{"formula": "Ni2HfSb", "sg": "P6_3/mmc", "xc": "PBEsol + SOC", "median phonon energy weighted by contribution to the resistivity at 77 K [meV]": 12}
{"formula": "LaNiGa3", "sg": "I4mm", "xc": "r²SCAN", "median phonon energy weighted by contribution to the resistivity at 77 K [meV]": 11}
{"formula": "Th2Pd", "sg": "I4/mcm", "xc": "PBEsol + SOC", "median phonon energy weighted by contribution to the resistivity at 77 K [meV]": 8.5}
{"formula": "orthorhombic palladium monogermanide", "xc": "r²SCAN", "median phonon energy weighted by contribution to the resistivity at 77 K [meV]": 11}
{"formula": "YHfPd4Al2", "sg": "P-6m2", "xc": "r²SCAN", "median phonon energy weighted by contribution to the resistivity at 77 K [meV]": 13}
{"formula": "Mg2Pt5B", "sg": "I4mm", "xc": "PBEsol + SOC", "median phonon energy weighted by contribution to the resistivity at 77 K [meV]": 9.7}
{"formula": "Ca2Ir2Cu", "sg": "Immm", "xc": "PBEsol + SOC", "median phonon energy weighted by contribution to the resistivity at 77 K [meV]": 11}
{"formula": "Pd8In2Se", "sg": "P4/mmm", "xc": "r²SCAN", "median phonon energy weighted by contribution to the resistivity at 77 K [meV]": 10}
{"formula": "ullmannite-type NiSbSe", "xc": "r²SCAN", "median phonon energy weighted by contribution to the resistivity at 77 K [meV]": 14}
{"formula": "Au4Al", "sg": "P2_13", "xc": "r²SCAN", "median phonon energy weighted by contribution to the resistivity at 77 K [meV]": 5.5}
{"formula": "TaRh3Al2", "sg": "P4/mmm", "xc": "r²SCAN", "median phonon energy weighted by contribution to the resistivity at 77 K [meV]": 11}
{"formula": "NiAs-type PtSn", "sg": "P6_3/mmc", "xc": "PBEsol + SOC", "median phonon energy weighted by contribution to the resistivity at 77 K [meV]": 8.1}
{"formula": "TaGe2", "sg": "P6222", "xc": "PBEsol + SOC", "median phonon energy weighted by contribution to the resistivity at 77 K [meV]": 14}
{"formula": "SrAl4", "sg": "I4/mmm", "xc": "r²SCAN", "median phonon energy weighted by contribution to the resistivity at 77 K [meV]": 12}
{"formula": "Li4Pr3Ge4", "sg": "Immm", "xc": "r²SCAN", "median phonon energy weighted by contribution to the resistivity at 77 K [meV]": 14}
{"formula": "La3Ir2B2N3", "sg": "I4/mmm", "xc": "r²SCAN", "median phonon energy weighted by contribution to the resistivity at 77 K [meV]": 14}